crystal & space group & case & method & result \\
\hline
CaWO4 & I41/a & +3.38% shear strain between [110] and [001] & DFT (PBEsol) & lowest optical phonon at the zone centre (negative if imaginary) 75.58 cm⁻¹ \\
BiYLi2Te4 & P2/m, No. 10 & - & r2SCAN meta-GGA & lowest optical phonon at the zone centre (negative if imaginary) 34.21 cm⁻¹; mean electronic relative permittivity 10.04; long-wavelength refractive index (mean over directions) 3.169 \\
In2Al5As4Sb3 & R3m & - & r2SCAN meta-GGA & lowest optical phonon at the zone centre (negative if imaginary) 27.68 cm⁻¹ \\
Hg3GaAu4Mg4 & P-43m, No. 215 & - & MACE-MPA-0 (machine-learned potential) & lowest optical phonon at the zone centre (negative if imaginary) 33.61 cm⁻¹ \\
SrBaFr2F6 & Fm-3m, No. 225 & under biaxial strain of -1% in the (111) plane & DFT (PBEsol) & lowest optical phonon at the zone centre (negative if imaginary) -73.96 cm⁻¹ \\
Zn2Pt3Ta & P4/mmm, No. 123 & at the lattice parameters of VPt3Zn2 & HSE06 hybrid DFT & lowest optical phonon at the zone centre (negative if imaginary) 65.37 cm⁻¹ \\
NiCu2Sn4 & C2/m & -1% uniaxial strain along [001] & PET-OMat-S (machine-learned potential) & lowest optical phonon at the zone centre (negative if imaginary) 65.40 cm⁻¹ \\
Sn4Ni3 & C2/m, No. 12 & under 10 GPa & DFT (PBEsol) & lowest optical phonon at the zone centre (negative if imaginary) 105.6 cm⁻¹ \\